DFT results

Formula	Space group	System	Functional	Calculated band gap E_g [eV]	lab value
MgSbF5	P21/c	under biaxial strain of +0.8% in the (010) plane	HSE06@PBE	5.6	-
SiGeP2O	P21	-	r²SCAN	1.5	-
SrGa2O4 (strontium gallium oxide)	Cc	-	PBE0@PBE	5.4	SrGa2O4 (phase not stated): optical gap = 4.7 eV (optical absorption)
Ge8S3Se5	P2/m	-	TPSS	0.0	-
RbScSiO4	P63	-	PBE	4.3	-
MgCdZnO3 (magnesium cadmium zinc oxide)	Cm	+1% [001] uniaxial strain	HSE06@PBE	2.4	-
ScYN2 (scandium yttrium nitride)	P3m1	-	HSE06	2.3	-
NiCu2Al	P2/m	-	optB86b-vdW	0.0	-
TiO2 (titanium oxide)	P3121	-	LDA	3.7	TiO2 (tetragonal): band gap = 3.05 eV
B19 WIr	-	-	PBE	0.0	-
TiPt3SSe7	P3m1	-	r2SCAN+D3(BJ)-ATM	0.0	-
Hf3SnO8 (hafnium tin oxide)	I-42m	-	revPBE	3.2	-